First-principles data

Mn₂OF₃ in Cmcm by r2SCAN+U -> volume 12.0 Å³/atom
TiPd2Pt in Amm2 by r²SCAN -> states at the Fermi level 0.28 per eV per atom
Sr₆YFe(BO₃)₆ in R3̄ by r2SCAN+U -> electrons per atom (filled shells, O 2p) 5.1, band centre from the valence band top (filled shells, O 2p) -2.50 eV
intermetallic ScMg₃Cu₈ in R3m by r²SCAN -> states at the Fermi level per eV per atom of its element (Sc 3d) 1.61, states at the Fermi level per eV per atom of its element (Cu 3d) 0.14
Li₃BiO₄ (lithium bismuth oxide) in P4₂/mnm by r2SCAN + spin-orbit coupling -> valence spin splitting 0.00 meV, valence spin splitting coefficient α 0.00 eV Å, conduction spin splitting 0.00 meV, conduction spin splitting coefficient α 0.00 eV Å
intermetallic Ta₄CoAl in P4/mcc by r²SCAN -> mean Bader basin volume (Ta) 17.2 Å³, mean Bader basin volume (Co) 14.3 Å³, mean Bader basin volume (Al) 13.7 Å³
Sr₅PbO₆ (strontium lead oxide) in C2/m by r2SCAN shifted to the HSE06 gap -> onset of direct absorption at 1 per μm 4.24 eV, theoretical onset above band gap 0.06 eV, onset of direct absorption at 10 per μm 4.38 eV, direct absorption at 589 nm 0.00 per μm, efficiency of an ideal solar cell 0.5 μm thick by direct absorption 0.0 %
intermetallic U₄RuPt in P1 by r²SCAN -> states at the Fermi level 1.44 per eV per atom
intermetallic Sr₃In₉Al₂ in Immm by r²SCAN -> absorption of a small sphere in water (400 to 700 nm) 12 μm²/μm³, absorption of a small sphere in water (700 to 1350 nm) 4.2 μm²/μm³
Y₃Se₂S₂ in C2/m by r2SCAN+rVV10 -> width of hyperbolic range 0.02 eV, mean interband ε2 from 800 to 2500 nm 2.9
SrLa₇Cu₃ZnO₁₆ in P1 by r²SCAN -> bulk modulus 133 GPa
intermetallic Y₂AuSn in Amm2 by r²SCAN -> resistivity times mean free path along worst axis 54.3 ×10⁻¹⁶ Ω m²
intermetallic TaW₄Mo in P2₁/m by r²SCAN -> interband ε2 (3 eV) 21, interband ε2 (5 eV) 21
MgZr₂Ru₅Si₂ (magnesium zirconium ruthenium silicide) in P4/mbm by r²SCAN -> formation energy -0.63 eV/atom
SrLa₂Mn₂O₇ (strontium lanthanum manganese oxide) in I4/mmm by r2SCAN+U -> formation energy -3.02 eV/atom
TaMo₂Te₂Se₄ in P3m1 by HSE06 -> sizes of the largest moments within atomic spheres (Ta) 0.32 μB, sizes of the largest moments within atomic spheres (Te) 0.12 μB
AgScGeS₃ in Cmcm by r²SCAN -> elastic constant (C11) 94.0 GPa, elastic constant (C12) 24.8 GPa, elastic constant (C13) 32.3 GPa, elastic constant (C22) 48.3 GPa, elastic constant (C23) 29.4 GPa, elastic constant (C33) 171 GPa
C7H3KN2O6 in C2/c by r2SCAN+rVV10 -> electron effective mass 4.30 m_e
Sr6Fe5O15 in P1 by HSE06 -> sizes of the largest moments within atomic spheres (Fe) 3.92 μB, sizes of the largest moments within atomic spheres (O) 0.33 μB
BN₂S₂OF₇ in P2₁/m by r2SCAN+rVV10 shifted to the HSE06 gap -> onset of direct absorption at 1 per μm 7.74 eV, theoretical onset above band gap 0.22 eV, onset of direct absorption at 10 per μm 8.04 eV, direct absorption at 589 nm 0.00 per μm, efficiency of an ideal solar cell 0.5 μm thick by direct absorption 0.0 %
CaHfZnSb₃ (calcium hafnium zinc antimonide) in P2₁/m by r2SCAN+rVV10 -> mean interband ε2 from 800 to 2500 nm 14
EuPd2Bi2 in P4/nmm by r2SCAN+rVV10 -> states at the Fermi level 0.53 per eV per atom
BiRhTe (bismuth rhodium telluride) in P2₁3 by r²SCAN -> energy above hull 0.0 meV/atom, cohesive energy 3.75 eV/atom, density 10.31 g/cm³, formation energy with spin-orbit coupling -0.379 eV/atom [measured: BiRhTe (pyrite type): density = 10.61 g/cm³ (298 K, X-ray density)]
MgZnSe₂ (magnesium zinc selenide) in Pnma by r2SCAN+rVV10 shifted to the HSE06 gap -> refractive index at long wavelengths 2.13, electronic permittivity 4.55, refractive index at 589 nm 2.23, birefringence at long wavelengths 0.073, birefringence at 589 nm 0.086, Abbe number 15